Computed values

MoPO4 (Cmcm), V substituting for Mo, 1 in 8 | LC-ωPBE (remark: not the ground state) | calculated ε(lowest unoccupied) − ε(highest occupied) 7.896 eV | net spin magnetisation per cell 23 μ_B | largest single-site spin moment (m_max) 2.029 μ_B
Ga8PAs7 (R3), Ge_As (site 1 of 3), 1/14 substitution | DFT-HSE06 | calculated ε(lowest unoccupied) − ε(highest occupied) 0.000 eV
Sr3VSi2O8 (P-3m1), neutral Sr vacancy (6-fold site), 42-atom cell | DFT-HSE06 | calculated ε(lowest unoccupied) − ε(highest occupied) 1.830 eV | net spin magnetisation per cell 7 μ_B | largest single-site spin moment (m_max) 2.406 μ_B
In4PAsSb2 (Amm2) | DFT-HSE06 | calculated ε(lowest unoccupied) − ε(highest occupied) 0.196 eV
CdHgZnTe3 (P3m1), neutral Zn_Hg (site 1 of 2), supercell of 36 atoms | DFT (LDA) | calculated ε(lowest unoccupied) − ε(highest occupied) 0.000 eV
InAlAsSb (R3m), Ge substituting for Al, 1 in 7 | DFT-PBEsol | calculated ε(lowest unoccupied) − ε(highest occupied) 0.000 eV
Cd2Hg5Te7 (I-4m2), Tl substituting for Hg (site 1 of 3), 1 in 10 | vdW-DF-C09 | calculated ε(lowest unoccupied) − ε(highest occupied) 0.000 eV
orthorhombic copper metagermanate, Sb_Cu, 1/8 substitution | rVV10 (remark: not the ground state) | calculated ε(lowest unoccupied) − ε(highest occupied) 0.000 eV
Mn2Sn3O8 (C2/m), P_O (next to 3 Sn), 1/16 substitution | HISS | calculated ε(lowest unoccupied) − ε(highest occupied) 2.203 eV | net spin magnetisation per cell 19 μ_B | largest single-site spin moment (m_max) 4.378 μ_B
M'-type gadolinium orthotantalate, C_O (3-fold site), with 12.5% carbon | DFT-r2SCAN | calculated ε(lowest unoccupied) − ε(highest occupied) 1.154 eV
Nb3Ga2C (P4132) | HSEsol | calculated ε(lowest unoccupied) − ε(highest occupied) 0.000 eV
stannite Cu2ZnGeS4 (I-42m), Cl substituting for S, 12.5% Cl | DFT (LDA) | calculated ε(lowest unoccupied) − ε(highest occupied) 0.000 eV
In6P2AsSb3 (Pm) | N12 | calculated ε(lowest unoccupied) − ε(highest occupied) 0.000 eV
SrMgSi (Pnma), La_Sr, 1/16 substitution | r2SCAN+rVV10 | calculated ε(lowest unoccupied) − ε(highest occupied) 0.000 eV
Si5C3 (I-42m), neutral Si_i, supercell of 32 atoms | TASK | calculated ε(lowest unoccupied) − ε(highest occupied) 0.000 eV
In2Ga4PSb5 (P3m1), Sn_Sb (site 2 of 5), with 20% tin | r2SCAN+D3(BJ) | calculated ε(lowest unoccupied) − ε(highest occupied) 0.000 eV
SnGe13 (Cm), neutral V_Ge (site 5 of 13), supercell of 42 atoms | DFT-HSE06 | calculated ε(lowest unoccupied) − ε(highest occupied) 0.000 eV
CaGa4O7 (C2/c), P_O (site 1 of 4), 1/14 substitution | r2SCAN+D3(BJ)-ATM | calculated ε(lowest unoccupied) − ε(highest occupied) 0.000 eV
AgCu2BiF8 (I422), Fe_Cu, 1/4 substitution | DFT-HSE06 | calculated ε(lowest unoccupied) − ε(highest occupied) 1.522 eV | net spin magnetisation per cell 7 μ_B | largest single-site spin moment (m_max) 3.532 μ_B
antiperovskite Ti3InN, As_Ti, 1/24 substitution | DFT (LDA) | calculated ε(lowest unoccupied) − ε(highest occupied) 0.000 eV
Mg4B15Ge (P1), close pair | DFT-r2SCAN | calculated ε(lowest unoccupied) − ε(highest occupied) 0.060 eV
AgSnSb (F-43m) | DFT-HSE06 | calculated ε(lowest unoccupied) − ε(highest occupied) 0.000 eV
Nb6Mn3O11 (P-3m1) | DFT-PBEsol (remark: not the ground state; doubtful: the moment doesn't fit the electron count, so bands are partly filled on this k-mesh) | calculated ε(lowest unoccupied) − ε(highest occupied) 0.000 eV
Ru3Sn7 (Im-3m), In substituting for Sn (4-fold site), 3.57% In | DFT (LDA) | calculated ε(lowest unoccupied) − ε(highest occupied) 0.000 eV